Simulation summary

PBEsol predicts that Sr4Sb2O (I4mm, #107) has a calculated energy band gap of 0.9 eV.

rVV10 predicts that a Hf atom occupying a Sn lattice site (Hf_Sn) in 1T-stannic selenide (P-3m1, #164) (dopant: Hf, 16.7%) (remark: doubtful: it relaxed to a cell whose proportions differ from the given one's by over 8%) has a calculated HOMO-LUMO gap of 0.000 eV.

HSE06 predicts that an Ag atom occupying a Cr lattice site (Ag_Cr) in trichromium silicide (Cr3Si) (Pm-3n, #223) (1 of 24 replaced) has a ΔE_sub of 3.1 eV.

MACE-MPA-0 (machine-learned potential) gives Y2PdGa (Fm-3m) a V/N of 23 Å^3/atom.

PBEsol gives an As atom occupying a Nb lattice site (As_Nb) in fergusonite yttrium orthoniobate (C2/c, #15) (1 of 4 replaced) a ΔE_sub of 4.9 eV.

r2SCAN predicts that ZnInAl10 (C2/m, #12) has a mass density of 3.745 g/cc, a nearest-neighbor distance averaged over all atoms of 2.799 angstrom, an a of 8.096 angstrom, a length of lattice vector b of 8.260 angstrom, a c-axis lattice parameter of 6.304 angstrom and an angle between the a and c axes of the conventional cell of 108.8 degrees.

PET-OMat-S (machine-learned potential) gives an As atom occupying a S lattice site (As_S) (next to 1 Hf) in Ba2HfOS3 (Immm, #71) (1 of 15 replaced) a ΔE_sub of 2.9 eV.

HSE06 gives Ga4Al2AsSb5 (C2) a V/N of 28 Å^3/atom.

r2SCAN gives neutral antisite Ni on the Ti sublattice (Ni_Ti) in BaTiNiP2 (I-4m2, #119) (25-atom cell, μi = μi(pure element)) a formation energy of 1.9 eV.

sX-LDA gives an Ag atom occupying a Bi lattice site (Ag_Bi) in tetragonal scheelite bismuth orthovanadate (1 of 4 replaced) a calculated largest spacing between adjacent energy levels near the Fermi level of 2.583 eV and a calculated HOMO-LUMO gap of 0.727 eV.

r2SCAN predicts that a (100) film of FeCo4Ge (ca. 15 Å thick, in the ordered crystal's own setting) has a magnetic moment per atom of 1.6 Bohr magnetons per atom.

PET-MAD-S 1.6 (machine-learned potential) gives WMoC (Pca2_1, #29) a compression modulus of 295 GPa.

r2SCAN predicts that NbFeGe(010) surface (Pnma, #62) (film thickness 9.5 Å) has a nearest-neighbor distance averaged over all atoms of 2.474 angstrom, a distance between the top and bottom atomic planes of the slab of 8.317 angstrom and a shortest interatomic distance of 2.306 angstrom.

HSE06 gives a Ga atom occupying a Si lattice site (Ga_Si) in strontium oxyorthosilicate (Sr3SiO5) (P4/ncc, #130) (1 of 4 replaced) a net spin magnetisation per cell of 1 μB.

PBEsol predicts that In2AlN2P(010) surface (Imm2, #44) (film thickness 10.0 Å) has a nearest-neighbor distance averaged over all atoms of 2.165 angstrom, a distance between the top and bottom atomic planes of the slab of 8.411 angstrom and a shortest interatomic distance of 1.911 angstrom.

r2SCAN+rVV10 predicts that a sheet of SnGeSe3 (P2_1/c, #14) (thickness of 2 layers) has a calculated minimum direct band gap of 1.229 eV.